Computed values

With r2SCAN meta-GGA, we obtain for MnFe5Co6 [Immm] a maximum local magnetic moment of 3.39 μB, a volume magnetization μ0M of 2.42 T, an abs(P(EF)) of 45 % and a FM stabilisation energy against the most favourable competing order of 127 meV per magnetic atom.

Calculations on the (11-20) surface of W18C19 [P-6] with r2SCAN meta-GGA yield a surface energy γ of 3.34 J m-2.

Calculations on tetragonal strontium titanate(0 0 1) with r2SCAN meta-GGA yield a surface energy γ of 1.25 J m-2.

With r2SCAN meta-GGA, we obtain for Li11AgF12 [Pmmm] a net magnetic moment μ of 0.00 μB/atom.

Calculations on orthorhombic Fe₂GaB₂ [No. 65] (elements: metals) with r2SCAN meta-GGA yield a lowest E_f (antisite pair) of 2.07 eV.

With HSE06 hybrid DFT, we obtain for monoclinic KLiO [No. 12] an atomic volume of 15.9 Å^3/atom.

Calculations on triclinic CuNiTeSe₃O₁₀ [No. 1] with r²SCAN+U+rVV10 yield a density ρ of 5.01 g/cm^3 and an energy relative to competing phases of 37 meV atom⁻¹.

With r2SCAN meta-GGA, we obtain for hexagonal Hf₆RuSb₂ [No. 189] a density ρ of 12.45 g/cm^3, an energy relative to competing phases of 15 meV atom⁻¹, an E_coh of 6.05 eV/atom and a DOS(EF) of 0.64 per eV per atom.

With r2SCAN meta-GGA, we obtain for La3AlHf5Se3S10 [C2/m] a calculated band-gap energy of 0.00 eV.

With r2SCAN meta-GGA, we obtain for orthorhombic Ni₈Cu₃Ga₄Ge₄ [No. 38] an atomic volume of 13.1 Å^3/atom.

Calculations on the (100) surface of Zn4Ta2O9 [C2/c] with r2SCAN meta-GGA yield an ionisation energy of 6.58 eV.

Calculations on hexagonal NaTaTe₂(101̄3) [No. 194] with r²SCAN+rVV10 (remark: may be polar) yield a surface energy γ of 0.60 J m-2.

Calculations on tetragonal Mg₄Zn₅Ga₄Sn₂O₁₈F₂ [No. 82] with r2SCAN meta-GGA yield a density ρ of 5.50 g/cm^3 and an E_coh of 4.63 eV/atom.

Calculations on trigonal Ag₁₄Co₁₆Mn₄TeO₄₂ [No. 143] with r²SCAN+U+rVV10 yield a sliding energy barrier of 1.12 meV/Å^2.

Calculations on rhombohedral SrTa₂N₂ [No. 166] with r2SCAN meta-GGA yield a modulus of rigidity of 139 GPa and a modulus of elasticity in tension of 341 GPa.

Calculations on orthorhombic HfNiH₃ [No. 63] with r2SCAN meta-GGA yield a density ρ of 10.45 g/cm^3, an energy relative to competing phases of -88 meV atom⁻¹, an E_coh of 4.04 eV/atom and a DOS(EF) of 0.22 per eV per atom.